Calculated properties

amorphous InGaZnO4, Zn atom (bonded to 4 O at 1.91 to 2.05 Å), defect-free, quenched sample 8 by HSE06 on r2SCAN geometries (remark: such values missed their lab check; a learned potential made the glass) → electric quadrupole interaction constant C_Q(⁶⁷Zn) 21.4 MHz
In-Ga-Zn oxide (amorphous, 1:1:2 metal atomic ratio), Zn atom (bonded to 4 O at 1.89 to 2.03 Å), no defects, quench #2 by r²SCAN (remark: such values missed their lab check; a learned potential made the glass) → electric quadrupole interaction constant C_Q(⁶⁷Zn) -22.3 MHz, quadrupolar asymmetry 0.85
gallium zinc oxide (amorphous, 1 Ga per 2 Zn), Zn atom (bonded to 4 O at 1.89 to 2.21 Å), no defects, quench #2 by LAK on r2SCAN geometries (remark: such values missed their lab check; a learned potential made the glass) → electric quadrupole interaction constant C_Q(⁶⁷Zn) 37.8 MHz
amorphous In-Ga-Zn oxide (In:Ga:Zn = 2:1:1), Zn atom (bonded to 5 O; to 4 O without the defect; 3.00 Å from the defect) at an O vacancy holding one H (charge -1; as H on metal; the missing O was bonded to 3 In and 1 Zn; nearest metals Ga at 1.6 Å, In at 1.7 Å, In at 2.4 Å, Zn at 3.0 Å and In at 3.6 Å) by HSE06 on r2SCAN geometries (remark: such values missed their lab check; a learned potential made the glass; metals trap two of the electrons, and in HSE06 such forms are almost never as stable as charge +1) → electric quadrupole interaction constant C_Q(⁶⁷Zn) -10.2 MHz
In-Ga-Zn oxide (amorphous, 1:3:6 metal atomic ratio), Zn atom (bonded to 4 O at 1.92 to 2.00 Å), no defects, quench #1 by r2SCAN with semicore states (remark: such values missed their lab check; a learned potential made the glass; the sign means little, as η is near 1) → electric quadrupole interaction constant C_Q(⁶⁷Zn) -11.2 MHz
indium zinc oxide (amorphous, 1 In per 3 Zn), Zn atom (bonded to 4 O; 3.90 Å from the defect) at interstitial H (charge +1; as a hydroxyl; nearest metals Zn at 2.3 Å, In at 2.7 Å, Zn at 2.7 Å, Zn at 2.8 Å and In at 2.8 Å) by r²SCAN (remark: such values missed their lab check; a learned potential made the glass) → electric quadrupole interaction constant C_Q(⁶⁷Zn) -16.3 MHz, quadrupolar asymmetry 0.76
indium zinc oxide (amorphous, 1 In per 1 Zn), Zn atom (neighbours O at 1.96, 1.97, 1.97 and 1.98 Å; nearest metal In at 2.94 Å; 2.2 Å from the defect) at an O vacancy (charge +2; the missing O was bonded to 2 In and 1 Zn; nearest metals In at 2.1 Å, Zn at 2.2 Å, In at 2.3 Å, Zn at 2.9 Å and In at 2.9 Å) by HSE06 on r2SCAN geometries (remark: such values missed their lab check; a learned potential made the glass) → electric quadrupole interaction constant C_Q(⁶⁷Zn) -10.5 MHz, quadrupolar asymmetry 0.81
amorphous Ga-Zn oxide (Ga:Zn = 1:5), Zn atom (bonded to 5 O at 1.95 to 2.28 Å), defect-free, quenched sample 1 by HSE06 on r2SCAN geometries (remark: such values missed their lab check; a learned potential made the glass) → electric quadrupole interaction constant C_Q(⁶⁷Zn) -27.1 MHz